Relaxed structures from a DFT study of these cases:
- N on Si's site with added H near the interface of Si4O5N2 on Si(001)
- N on Si's site near the interface of Si4O5N2 on Si(001)

They can include metastable forms and reference structures, such as a clean host or a free molecule. Learned potentials proposed many of the starting structures, and made any amorphous part.

A periodic cell (H7N23O54Si153, charge -1, net moment 1 μB), relaxed in HSE06:
237
Lattice="11.5491 0 0 0 11.5491 0 -0.5436 -0.5228 28.8671" pbc="T T T"
O 10.932 7.271 0.154
O 0.416 11.326 0.321
O 3.318 11.292 0.346
Si 10.324 11.391 0.529
Si 9.328 3.808 0.585
O 5.164 6.015 0.617
Si 4.958 11.234 0.643
Si 2.209 3.552 0.671
Si 4.59 7.525 0.682
Si 5.19 3.276 0.841
Si 9.499 7.429 1.007
Si 2.294 7.568 1.054
Si 1.864 11.329 1.143
Si 9.604 1.754 1.839
O 5.586 8.063 1.849
Si 9.587 9.554 1.991
Si 5.498 1.444 2.146
Si 5.486 5.224 2.058
Si 1.822 5.505 2.058
Si 1.866 1.81 2.245
Si 9.412 5.496 2.235
Si 5.558 9.649 2.308
Si 1.84 9.406 2.409
Si 7.613 1.699 3.261
Si 11.398 1.804 3.449
Si 7.42 5.579 3.426
Si 7.643 9.629 3.409
Si 3.674 5.544 3.537
Si 11.431 5.533 3.455
Si 11.368 9.423 3.552
Si 3.715 1.703 3.655
Si 3.715 9.545 3.764
Si 7.516 3.62 4.737
Si 7.529 7.584 4.721
Si 7.633 -0.078 4.823
Si 3.714 3.666 4.939
Si 11.391 3.663 4.866
Si 3.727 7.496 4.905
Si 11.399 7.471 4.851
Si 11.445 11.394 4.851
Si 3.675 11.425 5.08
Si 5.707 -0.114 6.218
Si 1.747 3.636 6.243
Si 5.667 3.663 6.224
Si 9.428 3.679 6.168
Si 1.779 7.498 6.239
Si 5.675 7.542 6.205
Si 9.439 7.513 6.153
Si 9.527 11.429 6.205
Si 1.755 11.327 6.366
Si 9.427 5.607 7.548
Si 5.73 9.497 7.534
Si 9.546 9.468 7.515
Si 1.736 1.741 7.629
Si 5.637 1.765 7.606
Si 9.471 1.779 7.582
Si 1.735 5.573 7.588
Si 5.644 5.609 7.566
Si 1.89 9.353 7.711
Si 3.684 1.739 8.931
Si 7.548 1.763 8.95
Si 3.676 5.524 8.869
Si 7.535 5.633 8.946
Si 11.348 5.622 8.944
Si -0.114 9.439 8.942
Si 7.638 9.504 8.893
Si 11.374 1.758 8.975
Si 3.933 9.443 9.038
N 4.333 8.155 10.162
Si -0.155 -0.184 10.321
Si 3.683 -0.155 10.303
Si 7.541 -0.154 10.322
Si -0.184 3.683 10.3
Si 3.657 3.655 10.262
Si 7.508 3.691 10.276
Si -0.189 7.558 10.322
Si 7.562 7.601 10.253
H 3.438 7.746 10.518
Si 5.542 7.83 11.388
Si 5.569 3.731 11.612
Si 9.42 3.654 11.617
Si 9.443 7.613 11.631
Si 1.774 -0.213 11.7
Si 9.465 -0.152 11.686
Si 5.58 -0.106 11.673
Si 1.748 3.65 11.654
Si 1.699 7.47 11.666
Si 5.397 5.832 12.675
Si 9.42 5.625 12.843
Si 5.556 1.813 13.013
Si 1.649 5.576 12.983
Si 1.728 1.733 13.053
Si 9.428 1.771 13.051
Si 1.76 9.385 13.052
Si 5.606 9.547 13.078
Si 9.434 9.499 13.077
Si 7.385 5.843 13.932
Si 11.256 5.414 14.274
Si 3.636 5.696 14.252
Si -0.205 1.713 14.439
Si 3.657 1.822 14.423
Si 7.463 1.767 14.378
Si -0.168 9.432 14.398
Si 3.684 9.456 14.48
Si 7.53 9.646 14.5
Si 7.273 3.931 15.229
Si -0.154 7.367 15.511
Si 7.494 7.555 15.55
Si 3.586 3.833 15.705
Si -0.224 -0.226 15.81
Si 3.708 -0.106 15.784
Si 11.231 3.608 15.841
Si 3.714 7.478 15.835
Si 7.592 0.012 16.041
Si 9.016 3.89 16.706
Si 9.453 7.088 16.747
Si 5.583 4.469 16.773
Si 5.757 6.813 16.928
Si 1.667 6.883 16.893
Si 1.723 0.197 16.995
H 1.718 1.697 17.006
Si 1.674 4.379 17.033
Si 5.542 -0.03 17.289
N 9.256 5.441 17.405
Si 9.646 -0.012 17.472
O 8.236 2.771 17.707
O 1.377 7.838 18.211
O 5.338 10.133 18.208
O 5.996 3.96 18.319
N 5.605 1.359 18.405
N 9.722 7.651 18.39
O 1.967 3.724 18.526
O 6.274 6.992 18.488
O 9.439 10.255 18.453
O 10.19 1.134 18.551
Si 6.857 2.607 18.564
Si 9.671 6.028 18.93
Si 1.822 -0.039 19.329
Si 9.36 8.954 19.402
O 11.102 5.475 19.451
Si 4.407 9.96 19.546
N 3.533 -0.089 19.608
O 3.402 8.683 19.564
Si 1.796 8.383 19.662
Si 4.51 1.336 19.771
N 1.023 1.502 19.927
Si 7.12 7.079 19.867
Si 10.849 1.328 20.034
Si 1.9 3.054 20.001
N 7.779 8.681 20.015
N 1.17 9.999 20.025
O 7.387 2.311 20.06
N 8.468 5.944 20.121
N 3.455 2.535 20.56
O 1.34 7.118 20.664
O 10.358 9.04 20.735
O 7.537 -0.295 20.828
Si 0.427 5.722 20.797
O 5.39 9.725 20.809
O 10.61 0.001 20.916
O 10.139 2.495 20.915
O 1.303 4.313 20.945
H 6.127 6.849 20.92
Si 6.991 9.752 21.071
Si 7.025 1.202 21.205
Si -0.106 10.194 21.16
N 5.346 1.181 21.315
Si 9.006 5.662 21.721
N 10.741 5.889 22.023
H 2.883 0.529 22.077
Si 3.861 1.619 22.055
O 8.631 4.171 22.218
Si 9.234 2.679 22.267
O 7.956 1.687 22.433
O 8.086 6.698 22.561
O 7.285 9.267 22.604
O 0.546 10.353 22.653
Si 7.215 7.816 23.319
O 5.632 7.417 23.379
O 3.953 2.034 23.633
O 10.126 2.432 23.584
H 1.279 4.766 23.703
Si 10.953 6.166 23.713
O 10.796 7.747 24.078
Si 1.008 10.879 24.142
H 7.077 4.382 24.346
N 0.849 5.455 24.304
O 3.234 8.074 24.349
O 2.507 -0.059 24.36
O 9.64 5.543 24.451
O 0.039 0.536 24.594
Si 4.713 7.501 24.706
Si 3.588 1.036 24.905
Si 10.482 1.65 24.947
N 7.822 7.75 24.922
N 0.887 9.477 25.116
N 7.117 4.951 25.178
Si 8.384 6.094 25.315
O 4.91 0.252 25.421
O 4.618 6.02 25.394
Si 10.915 8.748 25.352
Si 2.198 8.486 25.547
O 9.792 9.897 25.465
O 9.222 0.9 25.634
N 5.375 8.612 25.839
O 11.027 2.752 25.984
Si 1.348 5.532 25.957
Si 7.055 8.825 26.048
N 7.274 10.546 26.045
O 3.055 1.954 26.124
Si 5.75 5.138 26.187
O 1.811 7.058 26.21
Si 8.905 10.998 26.277
O 2.482 4.458 26.385
Si 5.921 -0.094 26.662
O 10.909 7.899 26.72
O 2.956 9.355 26.665
N 5.111 3.671 26.813
N 8.882 6.165 26.935
Si 3.414 3.285 27.018
N 0.004 5.234 26.995
Si 4.448 9.088 27.193
O 6.466 1.288 27.306
Si -0.391 3.596 27.35
O 6.318 6.019 27.436
Si 10.473 6.498 27.42
O 7.457 8.371 27.559
N 5.094 10.526 27.891
O 9.235 10.984 27.865
Si 6.078 2.738 27.952
Si 7.648 6.791 27.955
O 0.719 2.838 28.229
O 4.372 7.88 28.244
O 9.876 3.57 28.296
O 7.437 3.391 28.528
H 1.236 7.269 28.56
N 3.194 2.983 28.73

A periodic cell (H7N23O54Si153, charge -2), relaxed in HSE06:
237
Lattice="11.5491 0 0 0 11.5491 0 -0.5436 -0.5228 28.8671" pbc="T T T"
O 10.93 7.267 0.152
O 0.421 11.306 0.31
O 3.319 11.275 0.342
Si 10.33 11.375 0.527
Si 9.329 3.794 0.588
O 5.162 6.006 0.616
Si 2.209 3.544 0.678
Si 4.588 7.516 0.684
Si 4.958 11.225 0.651
Si 5.189 3.269 0.849
Si 9.499 7.419 1.015
Si 2.293 7.558 1.064
Si 1.864 11.316 1.144
Si 9.603 1.73 1.827
O 5.597 8.059 1.836
Si 9.589 9.544 2
Si 5.497 1.434 2.149
Si 5.484 5.218 2.064
Si 1.823 5.495 2.067
Si 1.864 1.796 2.245
Si 9.411 5.483 2.237
Si 5.561 9.639 2.315
Si 1.841 9.398 2.418
Si 7.619 1.683 3.254
Si 11.389 1.786 3.442
Si 7.421 5.565 3.431
Si 7.644 9.615 3.419
Si 3.675 5.534 3.547
Si 11.429 5.519 3.46
Si 11.37 9.407 3.563
Si 3.713 1.694 3.659
Si 3.718 9.53 3.77
Si 7.515 3.598 4.732
Si 7.525 7.568 4.732
Si 7.631 -0.087 4.828
Si 11.388 3.641 4.859
Si 3.716 3.652 4.947
Si 3.727 7.485 4.921
Si 11.407 7.456 4.864
Si 11.447 11.381 4.857
Si 3.676 11.413 5.083
Si 1.736 3.628 6.236
Si 5.677 3.66 6.221
Si 9.427 3.673 6.164
Si 5.676 7.506 6.223
Si 9.441 7.501 6.157
Si 5.706 11.422 6.227
Si 9.527 11.422 6.21
Si 1.781 7.462 6.263
Si 1.759 11.308 6.377
Si 5.726 9.475 7.537
Si 9.547 9.459 7.519
Si 1.74 1.734 7.622
Si 5.632 1.762 7.603
Si 9.47 1.776 7.583
Si 1.793 5.529 7.608
Si 5.58 5.574 7.585
Si 9.426 5.598 7.554
Si 1.903 9.332 7.725
Si 3.681 1.778 8.936
Si 7.543 1.767 8.948
Si 7.51 5.629 8.923
Si 11.371 5.616 8.923
Si -0.109 9.432 8.944
Si 7.637 9.5 8.895
Si 11.378 1.76 8.971
Si 3.67 5.73 8.974
Si 3.941 9.484 9.062
Si 3.65 3.729 10.188
Si 7.559 7.592 10.248
Si -0.152 -0.183 10.318
Si 3.683 -0.111 10.293
Si 7.539 -0.15 10.32
Si -0.18 3.689 10.296
Si 7.5 3.701 10.273
Si -0.179 7.547 10.32
N 4.336 8.352 10.317
H 3.447 7.895 10.642
Si 5.569 7.876 11.426
Si 1.769 3.665 11.627
Si 5.54 3.748 11.583
Si 9.418 3.659 11.605
Si 9.446 7.612 11.618
Si 1.778 -0.203 11.696
Si 5.577 -0.092 11.672
Si 9.466 -0.148 11.681
Si 1.706 7.484 11.674
Si 5.391 5.848 12.662
Si 9.419 5.629 12.839
Si 1.731 1.752 13.036
Si 5.555 1.836 12.998
Si 9.427 1.78 13.044
Si 1.647 5.582 12.973
Si 1.756 9.397 13.057
Si 9.438 9.503 13.072
Si 5.629 9.579 13.104
Si 7.38 5.85 13.922
Si 3.634 5.704 14.244
Si 11.258 5.418 14.269
Si -0.202 1.725 14.428
Si 3.658 1.832 14.412
Si 7.46 1.78 14.371
Si -0.166 9.447 14.399
Si 3.687 9.467 14.479
Si 7.547 9.665 14.515
Si 7.276 3.942 15.227
Si -0.151 7.375 15.503
Si 7.497 7.562 15.544
Si 3.586 3.841 15.699
Si -0.232 -0.21 15.809
Si 3.707 -0.094 15.779
Si 11.229 3.615 15.836
Si 3.716 7.486 15.829
Si 7.597 0.03 16.044
Si 9.019 3.896 16.703
Si 9.457 7.094 16.738
Si 5.582 4.476 16.769
Si 5.758 6.821 16.921
Si 1.669 6.889 16.885
Si 1.72 0.209 16.989
H 1.72 1.708 17.019
Si 1.674 4.384 17.025
Si 5.542 -0.019 17.283
N 9.259 5.449 17.404
Si 9.643 0.006 17.473
O 8.236 2.785 17.716
O 1.378 7.84 18.211
O 5.339 10.145 18.209
O 5.992 3.97 18.321
N 5.604 1.367 18.408
N 9.722 7.66 18.388
O 1.966 3.735 18.527
O 6.274 7 18.486
O 9.442 10.27 18.457
O 10.184 1.147 18.564
Si 6.855 2.619 18.564
Si 9.672 6.038 18.925
Si 1.82 -0.031 19.321
Si 9.361 8.964 19.397
O 11.102 5.484 19.453
Si 4.406 9.969 19.544
N 3.531 -0.082 19.611
O 3.401 8.691 19.566
Si 1.795 8.389 19.658
Si 4.509 1.343 19.769
N 1.023 1.51 19.931
Si 7.122 7.087 19.861
Si 10.851 1.336 20.04
Si 1.9 3.062 19.998
N 7.781 8.689 20.014
N 1.169 10.005 20.022
O 7.383 2.32 20.063
N 8.47 5.952 20.119
N 3.454 2.542 20.562
O 1.34 7.126 20.667
O 10.357 9.047 20.734
O 7.536 -0.289 20.834
Si 0.428 5.729 20.796
O 5.389 9.731 20.808
O 10.614 0.009 20.926
O 10.14 2.502 20.925
O 1.304 4.321 20.947
H 6.132 6.858 20.918
Si 6.99 9.756 21.07
Si 7.021 1.209 21.204
Si -0.105 10.199 21.157
N 5.343 1.185 21.317
Si 9.006 5.667 21.717
N 10.741 5.889 22.022
H 2.877 0.534 22.076
Si 3.858 1.621 22.054
O 8.629 4.176 22.219
Si 9.23 2.683 22.272
O 7.95 1.693 22.435
O 8.087 6.701 22.561
O 7.281 9.267 22.604
O 0.548 10.35 22.652
Si 7.213 7.816 23.318
O 5.631 7.414 23.379
O 3.952 2.032 23.634
O 10.118 2.434 23.591
H 1.275 4.759 23.702
Si 10.952 6.162 23.712
O 10.798 7.743 24.075
Si 1.006 10.877 24.142
H 7.075 4.381 24.343
N 0.847 5.449 24.304
O 3.233 8.067 24.347
O 2.505 -0.06 24.36
O 9.638 5.542 24.451
O 0.036 0.534 24.591
Si 4.712 7.495 24.708
Si 3.588 1.033 24.907
N 7.82 7.747 24.921
Si 10.479 1.646 24.95
N 0.886 9.474 25.115
N 7.116 4.947 25.177
Si 8.382 6.091 25.317
Si 10.914 8.744 25.349
O 4.907 0.246 25.421
O 4.618 6.013 25.392
Si 2.197 8.482 25.546
O 9.79 9.893 25.452
O 9.221 0.893 25.636
N 5.372 8.605 25.84
O 11.026 2.746 25.986
Si 1.347 5.526 25.958
N 7.271 10.54 26.043
O 3.054 1.952 26.124
Si 7.051 8.819 26.051
Si 5.749 5.131 26.189
O 1.808 7.054 26.206
Si 8.904 10.988 26.276
O 2.481 4.453 26.384
Si 5.917 -0.102 26.665
O 10.907 7.894 26.716
O 2.955 9.353 26.659
N 5.11 3.664 26.813
N 8.881 6.163 26.934
Si 3.413 3.28 27.024
N 0.001 5.23 26.993
Si 4.445 9.08 27.196
O 6.461 1.282 27.304
Si -0.391 3.591 27.355
O 6.319 6.014 27.434
Si 10.471 6.494 27.421
O 7.455 8.364 27.559
N 5.094 10.516 27.891
O 9.241 10.96 27.859
Si 6.075 2.731 27.959
Si 7.649 6.784 27.962
O 0.723 2.835 28.227
O 4.36 7.865 28.236
O 9.875 3.566 28.296
O 7.44 3.381 28.52
H 1.239 7.259 28.567
N 3.194 2.976 28.731

A periodic cell (H7N23O54Si153, charge -2), relaxed in HSE06:
237
Lattice="11.5491 0 0 0 11.5491 0 -0.5436 -0.5228 28.8671" pbc="T T T"
O 10.929 7.272 0.152
O 0.416 11.311 0.31
O 3.315 11.278 0.339
Si 10.325 11.38 0.528
Si 9.326 3.796 0.585
O 5.159 6.008 0.614
Si 2.204 3.545 0.678
Si 4.584 7.517 0.683
Si 4.954 11.227 0.652
Si 5.185 3.27 0.849
Si 9.497 7.424 1.016
Si 2.289 7.559 1.063
Si 1.861 11.318 1.143
Si 9.6 1.738 1.831
O 5.594 8.061 1.834
Si 9.584 9.549 1.999
Si 5.492 1.436 2.15
Si 5.479 5.22 2.063
Si 1.817 5.496 2.065
Si 1.86 1.797 2.245
Si 9.408 5.485 2.232
Si 5.556 9.64 2.315
Si 1.836 9.4 2.416
Si 7.614 1.685 3.256
Si 11.388 1.789 3.448
Si 7.418 5.568 3.426
Si 7.639 9.619 3.418
Si 3.669 5.535 3.545
Si 11.422 5.521 3.458
Si 11.365 9.411 3.563
Si 3.708 1.693 3.659
Si 3.712 9.53 3.771
Si 7.512 3.603 4.73
Si 7.519 7.57 4.726
Si 7.622 -0.084 4.829
Si 11.39 3.647 4.862
Si 3.714 3.653 4.945
Si 3.719 7.484 4.92
Si 11.399 7.457 4.86
Si 11.441 11.383 4.862
Si 3.669 11.414 5.084
Si 1.739 3.637 6.241
Si 5.675 3.658 6.22
Si 9.425 3.669 6.161
Si 5.672 7.512 6.215
Si 9.433 7.503 6.153
Si 5.698 11.414 6.228
Si 9.516 11.417 6.212
Si 1.769 7.47 6.26
Si 1.752 11.307 6.379
Si 9.426 5.594 7.545
Si 5.678 9.469 7.539
Si 9.508 9.455 7.526
Si 1.738 1.738 7.619
Si 5.625 1.76 7.599
Si 9.46 1.774 7.583
Si 1.82 5.544 7.616
Si 5.591 5.58 7.578
Si 1.895 9.333 7.728
Si 3.675 1.806 8.935
Si 7.519 5.622 8.923
Si 11.377 5.604 8.907
Si -0.128 9.447 8.923
Si 7.592 9.476 8.9
Si 7.533 1.755 8.95
Si 11.373 1.761 8.965
Si 3.704 5.804 8.987
Si 3.918 9.456 9.119
Si 3.663 3.769 10.172
Si -0.168 -0.181 10.315
Si 7.517 -0.167 10.318
Si 3.676 -0.093 10.274
Si -0.186 3.687 10.294
Si 7.492 3.692 10.27
Si 7.534 7.567 10.265
Si 11.327 7.55 10.281
N 4.389 8.543 10.413
H 2.782 7.291 10.898
Si 5.51 7.881 11.416
Si 1.775 3.662 11.608
Si 5.538 3.741 11.591
Si 9.411 3.653 11.603
Si 9.43 7.605 11.621
Si 1.779 -0.175 11.672
Si 9.45 -0.151 11.675
Si 5.557 -0.114 11.67
Si 1.588 7.484 11.757
Si 5.382 5.842 12.661
Si 9.403 5.621 12.84
Si 1.737 1.758 13.034
Si 5.559 1.818 12.988
Si 9.424 1.774 13.043
Si 1.636 5.529 13.019
Si 1.801 9.454 13.064
Si 9.434 9.502 13.071
Si 5.647 9.565 13.111
Si 7.366 5.852 13.926
Si 11.23 5.417 14.284
Si 3.643 5.692 14.259
Si -0.199 1.726 14.421
Si 3.667 1.83 14.408
Si 7.459 1.782 14.37
Si -0.156 9.437 14.383
Si 3.72 9.47 14.497
Si 7.552 9.674 14.529
Si 7.279 3.943 15.229
Si -0.153 7.376 15.512
Si 7.496 7.566 15.547
Si 3.59 3.83 15.709
Si -0.212 -0.219 15.796
Si 3.717 -0.087 15.786
Si 11.234 3.608 15.843
Si 3.715 7.483 15.836
Si 7.608 0.037 16.05
Si 9.019 3.899 16.707
Si 9.451 7.097 16.742
Si 5.588 4.474 16.774
Si 5.761 6.819 16.924
Si 1.672 6.885 16.891
Si 1.73 0.21 16.993
H 1.708 1.709 17.019
Si 1.68 4.381 17.032
Si 5.553 -0.015 17.288
N 9.266 5.45 17.406
Si 9.652 -0.004 17.464
O 8.246 2.788 17.723
O 1.377 7.838 18.215
O 5.346 10.148 18.212
O 6.001 3.971 18.327
N 5.611 1.37 18.413
N 9.726 7.66 18.39
O 10.207 1.141 18.545
O 1.968 3.734 18.533
O 6.275 7 18.49
O 9.447 10.267 18.455
Si 6.863 2.62 18.569
Si 9.678 6.038 18.927
Si 1.826 -0.032 19.325
Si 9.364 8.964 19.399
O 11.108 5.485 19.455
Si 4.411 9.969 19.544
N 3.537 -0.081 19.613
O 3.405 8.692 19.563
Si 1.799 8.388 19.66
Si 4.514 1.344 19.774
N 1.029 1.509 19.934
Si 7.125 7.086 19.863
Si 10.856 1.334 20.031
Si 1.903 3.061 20.005
N 7.783 8.689 20.014
N 1.174 10.005 20.023
O 7.39 2.318 20.067
N 8.474 5.952 20.12
N 3.458 2.542 20.566
O 1.346 7.126 20.67
O 10.361 9.046 20.735
O 7.539 -0.29 20.834
Si 0.431 5.73 20.8
O 5.392 9.73 20.809
O 10.615 0.007 20.915
O 10.142 2.498 20.915
H 6.135 6.857 20.921
O 1.306 4.32 20.952
Si 6.993 9.755 21.072
Si 7.026 1.207 21.207
Si -0.102 10.2 21.157
N 5.349 1.186 21.321
Si 9.008 5.667 21.719
N 10.743 5.891 22.024
H 2.884 0.532 22.078
Si 3.862 1.621 22.058
O 8.635 4.174 22.215
Si 9.236 2.682 22.266
O 7.958 1.69 22.436
O 8.086 6.699 22.56
O 7.283 9.266 22.604
O 0.548 10.355 22.65
Si 7.213 7.815 23.32
O 5.631 7.415 23.378
O 3.953 2.034 23.636
O 10.127 2.434 23.584
H 1.267 4.755 23.707
Si 10.952 6.164 23.715
O 10.796 7.746 24.075
Si 1.007 10.879 24.142
H 7.075 4.38 24.346
N 0.847 5.452 24.304
O 3.233 8.068 24.346
O 2.505 -0.058 24.359
O 9.637 5.543 24.45
O 0.037 0.535 24.59
Si 4.712 7.496 24.708
Si 3.587 1.034 24.909
Si 10.48 1.649 24.947
N 7.82 7.748 24.922
N 0.886 9.475 25.112
N 7.115 4.948 25.178
Si 8.381 6.092 25.318
Si 10.913 8.747 25.35
O 4.907 0.247 25.421
O 4.618 6.014 25.391
Si 2.197 8.483 25.545
O 9.79 9.896 25.456
O 9.22 0.896 25.629
N 5.372 8.607 25.839
O 11.028 2.749 25.982
Si 1.345 5.528 25.959
N 7.27 10.542 26.042
O 3.052 1.953 26.125
Si 7.051 8.822 26.05
Si 5.748 5.133 26.19
O 1.808 7.056 26.205
Si 8.903 10.994 26.276
O 2.48 4.454 26.383
Si 5.916 -0.1 26.667
O 10.907 7.895 26.715
O 2.955 9.356 26.657
N 5.107 3.666 26.814
N 8.88 6.165 26.935
Si 3.411 3.282 27.026
N 0 5.232 26.993
Si 4.444 9.081 27.196
O 6.459 1.284 27.304
Si -0.393 3.592 27.352
O 6.319 6.017 27.434
Si 10.471 6.497 27.422
O 7.455 8.367 27.558
N 5.092 10.517 27.892
O 9.237 10.972 27.859
Si 6.072 2.732 27.961
Si 7.648 6.787 27.962
O 0.72 2.835 28.225
O 4.356 7.865 28.233
O 9.87 3.563 28.288
O 7.436 3.384 28.521
H 1.237 7.259 28.565
N 3.19 2.977 28.731

A periodic cell (H7N23O54Si153, charge +2), relaxed in HSE06:
237
Lattice="11.5491 0 0 0 11.5491 0 -0.5436 -0.5228 28.8671" pbc="T T T"
O 10.916 7.255 0.168
O 0.395 11.316 0.332
O 3.306 11.293 0.359
Si 10.305 11.391 0.518
Si 9.305 3.805 0.592
O 5.155 6.005 0.617
Si 4.949 11.221 0.623
Si 2.198 3.534 0.654
Si 4.579 7.514 0.674
Si 5.182 3.261 0.825
Si 9.473 7.418 0.993
Si 2.277 7.556 1.03
Si 1.846 11.317 1.136
Si 9.58 1.748 1.866
O 5.54 8.04 1.883
Si 5.469 5.207 2.045
Si 1.798 5.495 2.035
Si 9.559 9.545 1.972
Si 5.49 1.429 2.135
Si 1.847 1.797 2.243
Si 9.381 5.495 2.243
Si 5.536 9.637 2.295
Si 1.819 9.388 2.393
Si 7.578 1.661 3.292
Si 11.411 5.535 3.44
Si 7.387 5.576 3.429
Si 7.62 9.617 3.396
Si 11.388 1.8 3.462
Si 3.649 5.535 3.51
Si 11.341 9.423 3.526
Si 3.707 1.672 3.633
Si 3.691 9.543 3.746
Si 7.525 3.612 4.728
Si 7.498 7.585 4.715
Si 11.354 7.474 4.827
Si 11.392 11.382 4.84
Si 3.71 3.648 4.894
Si 11.371 3.681 4.873
Si 3.699 7.487 4.871
Si 7.568 11.419 4.859
Si 3.645 11.409 5.077
Si 9.404 7.518 6.146
Si 1.771 3.588 6.219
Si 5.649 3.571 6.183
Si 9.416 3.685 6.189
Si 1.75 7.517 6.186
Si 5.626 7.53 6.188
Si 9.479 11.419 6.207
Si 1.712 11.333 6.328
Si 5.63 11.325 6.281
Si 1.675 5.601 7.537
Si 5.709 5.572 7.494
Si 9.441 9.463 7.514
Si 1.714 1.718 7.629
Si 5.639 1.701 7.601
Si 9.455 1.772 7.58
Si 9.411 5.63 7.557
Si 1.757 9.368 7.666
Si 5.577 9.376 7.67
Si 3.688 5.087 8.537
Si 3.683 1.637 8.888
Si 7.549 9.489 8.922
Si 11.342 9.494 8.912
Si 7.543 1.744 8.955
Si 11.357 1.77 8.972
Si 7.527 5.619 8.978
Si 11.341 5.626 8.957
Si 3.656 9.355 9.152
H 3.679 7.102 9.993
Si -0.178 -0.157 10.329
Si 7.524 -0.162 10.336
Si 3.679 3.548 10.274
Si -0.184 3.691 10.3
Si 7.524 3.67 10.278
Si -0.097 7.614 10.266
Si 7.451 7.6 10.281
Si 3.659 11.359 10.362
N 3.663 7.971 10.54
Si 1.759 3.694 11.628
Si 5.602 3.703 11.616
Si 9.433 3.658 11.626
Si 9.465 7.622 11.621
Si 1.951 7.717 11.592
Si 5.377 7.764 11.568
Si 1.748 -0.108 11.717
Si 5.579 -0.114 11.693
Si 9.453 -0.14 11.694
Si 9.474 5.643 12.825
Si 5.443 5.753 12.773
Si 1.844 5.679 12.882
Si 5.558 1.806 13.039
Si 1.743 1.816 13.08
Si 9.438 1.782 13.06
Si 1.833 9.538 13.104
Si 9.446 9.506 13.071
Si 5.577 9.575 13.131
Si 7.468 5.862 13.958
Si -0.174 5.52 14.177
Si 3.695 5.704 14.328
Si -0.19 1.746 14.44
Si 7.479 1.773 14.386
Si -0.154 9.437 14.391
Si 3.669 1.851 14.451
Si 7.551 9.647 14.507
Si 3.708 9.51 14.572
Si 7.292 3.94 15.23
Si -0.12 7.392 15.525
Si 7.515 7.57 15.568
Si -0.181 -0.204 15.797
Si 3.721 -0.05 15.838
Si -0.257 3.681 15.781
Si 3.602 3.841 15.754
Si 3.735 7.505 15.884
Si 7.61 0.024 16.048
Si 9.051 3.917 16.692
Si 5.617 4.486 16.789
Si 9.477 7.102 16.76
Si 1.684 6.906 16.933
Si 1.732 0.222 17.033
H 1.698 1.721 16.997
Si 5.783 6.831 16.952
Si 1.691 4.407 17.064
Si 5.57 -0.007 17.315
N 9.29 5.456 17.398
Si 9.677 -0.011 17.473
O 8.28 2.781 17.672
O 1.38 7.874 18.221
O 5.362 10.144 18.197
O 6.057 3.977 18.312
N 5.637 1.386 18.398
N 9.748 7.664 18.384
O 9.454 10.253 18.428
O 10.237 1.141 18.522
O 1.961 3.724 18.531
O 6.306 7.005 18.491
Si 6.909 2.615 18.564
Si 9.699 6.041 18.94
Si 1.848 -0.024 19.371
O 11.135 5.496 19.447
Si 9.378 8.965 19.407
O 3.422 8.699 19.542
Si 4.431 9.973 19.547
N 3.565 -0.069 19.589
Si 1.819 8.402 19.685
Si 4.537 1.361 19.775
N 1.045 1.51 19.939
Si 7.145 7.087 19.887
Si 10.87 1.337 20.033
O 7.446 2.301 20.043
Si 1.916 3.064 20.023
N 7.799 8.69 20.013
N 1.2 10.016 20.049
N 8.492 5.952 20.118
N 3.476 2.549 20.56
O 1.366 7.13 20.666
O 10.384 9.045 20.723
O 7.56 -0.291 20.821
Si 0.446 5.737 20.81
O 5.411 9.736 20.803
O 10.614 0.001 20.89
O 10.159 2.505 20.902
O 1.32 4.326 20.949
H 6.135 6.854 20.921
Si 7.012 9.759 21.08
Si 7.06 1.207 21.204
Si -0.095 10.206 21.173
N 5.38 1.21 21.305
Si 9.022 5.668 21.728
N 10.756 5.902 22.025
H 2.93 0.524 22.065
Si 3.893 1.629 22.062
O 8.651 4.174 22.206
Si 9.261 2.686 22.265
O 7.986 1.691 22.429
O 8.089 6.705 22.548
O 7.297 9.268 22.607
O 0.533 10.368 22.666
Si 7.217 7.815 23.32
O 5.634 7.421 23.374
O 3.969 2.035 23.638
O 10.157 2.435 23.575
H 1.254 4.729 23.73
Si 10.958 6.166 23.723
O 10.798 7.741 24.1
Si 1.005 10.883 24.159
H 7.074 4.37 24.346
N 0.847 5.446 24.314
O 2.507 -0.057 24.352
O 9.636 5.536 24.441
O 3.229 8.071 24.351
O 0.041 0.538 24.624
Si 4.708 7.495 24.698
Si 3.587 1.031 24.902
Si 10.476 1.651 24.947
N 7.824 7.741 24.923
N 0.885 9.477 25.128
N 7.115 4.94 25.177
Si 8.382 6.083 25.309
O 4.905 0.247 25.425
O 4.612 6.013 25.386
Si 10.915 8.747 25.37
Si 2.195 8.48 25.549
O 9.79 9.895 25.488
O 9.206 0.902 25.618
N 5.375 8.6 25.84
O 10.991 2.757 25.997
Si 1.342 5.528 25.965
Si 7.056 8.818 26.045
N 7.269 10.539 26.048
O 3.048 1.947 26.123
Si 5.743 5.133 26.174
O 1.801 7.055 26.219
Si 8.896 11.005 26.269
O 2.474 4.456 26.404
Si 5.92 -0.099 26.655
O 10.902 7.901 26.745
O 2.952 9.34 26.678
N 5.103 3.665 26.813
N 8.877 6.151 26.936
Si 3.407 3.276 27.007
N 0 5.23 27.015
Si 4.449 9.078 27.185
O 6.467 1.278 27.313
Si -0.407 3.594 27.357
O 6.303 6.007 27.436
Si 10.465 6.494 27.425
O 7.454 8.364 27.562
Si 6.074 2.731 27.935
Si 7.635 6.78 27.936
N 5.089 10.521 27.891
O 9.213 11.019 27.871
O 0.703 2.815 28.229
O 9.882 3.567 28.344
O 4.385 7.89 28.266
O 7.423 3.387 28.538
H 1.209 7.267 28.544
N 3.184 2.967 28.731
